Simulation summary

rev-vdW-DF2 gives an ordered monolayer of the amine C4H11N (R-NH2 → RNH2*, R = butyl) on unfunctionalized RuAl(110) (molecular coverage 5.32 nm⁻², 2 per periodic cell) (remark: r2SCAN+rVV10's magnetism here may be an artefact) a number of gauche bonds in the tails of 0 per cell, a mean number of bonds to the surface of 1 per molecule and a mean bond length from the molecule's N to the surface's Ru of 2.27 Å.
CCSD(T)//ωB97X-D3(BJ) gives the gas-phase dissociative electron attachment e⁻ + HNsBu2 → NsBu2 + H⁻ (parent molecule: di-sec-butylamine) (remark: not checked against measurements) a thermochemical threshold energy at 0 K of 3.20 eV.
ωB97X-D3(BJ) gives the reactant complex of the gas-phase protolysis Nb(CH3O)3F2 + CH3OH → Nb(CH3O)4F + HF (singlet) a Nb-F distance (bond that the reaction breaks) of 1.94 Å, a Nb-F Mayer bond order (bond that the reaction breaks) of 0.76, a H-O distance (bond that the reaction breaks) of 0.97 Å, a H-O Mayer bond order (bond that the reaction breaks) of 0.92, a Nb-O distance (bond that the reaction forms) of 2.34 Å and a Nb-O Mayer bond order (bond that the reaction forms) of 0.30.
HSE06 gives the (Si<sub>Al</sub>–Va<sub>N</sub>) defect complex in w-AlN (M<sub>tot</sub> = 0 μ_B at q = 0, M<sub>tot</sub> = 1 μ_B at q = -1) (remark: such values missed their lab check) a relaxation energy (charge 0, from the geometry of charge -1) of 0.81 eV, a Huang Rhys factor (charge 0, from the geometry of charge -1) of 15, an effective phonon energy (charge 0, along the 0/-1 configuration coordinate) of 45 meV, a relaxation energy (charge -1, from the geometry of charge 0) of 0.79 eV, a Huang Rhys factor (charge -1, from the geometry of charge 0) of 14 and an effective phonon energy (charge -1, along the 0/-1 configuration coordinate) of 47 meV.
r2SCAN gives GeTe (space group R3m) (polar rhombohedral phase, tension in the [2-1-10] direction, other stresses zero) (remark: past the first instability in r2SCAN) a stiffness of the softest long-wavelength acoustic wave (at 5% tensile strain) of -18.8 GPa, a stiffness of the softest long-wavelength acoustic wave (at 10% tensile strain) of -243.2 GPa and a stiffness of the softest long-wavelength acoustic wave (at 17.5% tensile strain) of -61.8 GPa.
HSE06 gives the (Mg<sub>Al</sub>–N<sub>O</sub>) defect complex in rhombohedral AlLaO<sub>3</sub> (lowest-energy configuration for each charge state) (remark: rough, as the host's stress is far from linear; the supercell may bias an open shell's anisotropy; not checked against measurements) a change in formation energy at a hydrostatic volume change of -1.5% (charge +3, Fermi level at the valence band top) of 342 meV, a change in formation energy at a hydrostatic volume change of +1.5% (charge +3, Fermi level at the valence band top) of -346 meV, a change in formation energy at +2% biaxial strain in the (001) plane (charge +3, Fermi level at the valence band top) of -369 meV, a change in formation energy at -1% strain under uniaxial stress along [100] in the most favourable orientation (charge +3, Fermi level at the valence band top) of 120 meV and a change in formation energy at +1% strain under uniaxial stress along [100] in the most favourable orientation (charge +3, Fermi level at the valence band top) of -52 meV.
HSE06 ΔSCF on r2SCAN geometries gives the (C<sub>O</sub>–Li<sub>i</sub>) defect complex in monoclinic Ga<sub>2</sub>O<sub>3</sub> (charge +1, on the O site with 3 Ga at 1.84 to 1.94 Å, atom: C with 1 O at 1.60 Å and 3 Ga at 1.93 to 1.98 Å, part of the defect) (remark: such values missed their lab check) a core-level C 1s binding-energy shift (relative to interstitial C at charge +4) of -8.30 eV.
HSE06 gives Ru on Ba's site in tetragonal BaTiO3 (space group P4mm) (remark: the perfect host is probably unstable at 0 K; a further charge may be stable) a highest stable charge of 4 e and a lowest stable charge of -1 e.
r2SCAN+rVV10//rev-vdW-DF2 gives the elementary step SiH<sub>4</sub>* → SiH<sub>3</sub>* + H* on the Ni/Si-terminated NiSi(111) surface precovered by 1.9 Me-amd nm⁻² (1.54 nm² cell, Me-amd: N,N'-dimethylacetamidinate) (remark: the same calculation in rev-vdW-DF2 missed its lab check on clean surfaces' barriers; an adsorbed state may be short-lived; the search may have missed a lower arrangement of the layer) an activation barrier from the adsorbed reactant of 0.15 eV.
HSE06 ΔSCF on r2SCAN+rVV10 geometries predicts that an O atom (in C4H12NO3Si; bonded to O and Si; accepting an H bond from O) of the adsorbed product of the step O-SiH2(NEt2)* + O3 → O-SiH(NEt2)(OOOH)* (earlier: SiH2(NEt2)2 binds at O-H and loses NEt2 as HNEt2) on α-cristobalite SiO<sub>2</sub> (101) with silanol number α<sub>OH</sub> = 4.9 nm⁻² (single silanols) (adsorbed at a surface density of 0.61 × 10¹⁴ per cm²) (remark: not checked against measurements; the product may have lower forms; less sure, as electrons probably drifted into a level that the hole pulls down) has a core-level O 1s binding-energy shift (relative to O bonded to O in gaseous O3) of -2.79 eV.
r2SCAN+rVV10 gives a C atom (bonded to H and 2 O, and to O of the surface) of intact adsorbed HCOOH on bare monoclinic-phase HfO<sub>2</sub> (001) substrate (adsorbed at a surface density of 0.95 × 10¹⁴ per cm²) (remark: the surface is metastable, as it has a lower form; at best metastable, as a reacted form is lower; a bond of the surface opens) a bond length C-H of 1.09 Å, a shortest bond length C-O of 1.34 Å, a longest bond length C-O of 1.47 Å, a bond length C-O (to the surface) of 1.40 Å and a height above the adsorbate-free surface's top heavy atom of 0.9 Å.
PBEsol (partly with r2SCAN force constants) + T-matrix gives B<sub>In</sub> in GaInZnO<sub>4</sub> (space group R3m) (ordered supercell, q = +3, 1 unpaired electron, off-site B) (remark: not checked against measurements; the defect's scattering is probably a little low; a charged defect's resonance can depend on the cell's size; leaves out scattering by the defect's spin or reorientation; the real, disordered material conducts heat much less well) a lowest resonant phonon-scattering frequency (sharp or broad, from the scattering phase shifts) of 2.0 THz.
RPBE//r2SCAN+rVV10 gives the removal of one surface atom as AuH(g) on gold (100) surface, bare before adsorption, with 5.9 × 10¹⁴ H atoms/cm² adsorbed (periodic surface cell, 1.34 nm² in area) (remark: not checked against measurements; an upper bound) a removal energy (at the easiest site found, with any ligands taken from the surface) of 1.61 eV.
RPBE//rev-vdW-DF2 predicts that the reaction AlCpI2* → AlCpI* + I* on Al/Cu-terminated θ-CuAl2(101) (remark: the top lies below the separated reactants or products) has an activation barrier from the adsorbed reactant of -0.01 eV and an energy of the transition state relative to the gas-phase reactant of -0.61 eV.
RPBE//rev-vdW-DF2 predicts that the reaction SiH2I2* → SiH2I* + I* on Si-terminated MnP-type RhSi(011) (axes b < a < c) precovered with 8.8 Cl per nm² (1.58 nm² cell) (remark: not checked against measurements) has a reaction energy (each species adsorbed separately) of -0.44 eV.
HSE06-D3(BJ)//r2SCAN+rVV10 predicts that the etch step (*N)2SiF2 + HCl(g) → (*N)SiClF2 + *NH (HCl breaking the Si-N back bond; once the site has reacted with 1 HF) on β-phase Si<sub>3</sub>N<sub>4</sub> (10-10) surface functionalized with NH<sub>2</sub> at 4.5 groups/nm² and NH at 4.5 groups/nm² (simulation box with 1.32 nm² in-plane area) (remark: not checked against measurements) has a reaction energy (from the separated reactants to the product) of -0.51 eV.